Simulation summary

| Compound | Space group | System | Theory | Remark | Hole mass (harmonic mean over directions) [m_e] |
|---|---|---|---|---|---|
| C3H5N9 | P-1 | +2% biaxial strain in the (001) plane, other dimensions held | r2SCAN+D3(BJ) | doubtful | 5.645 |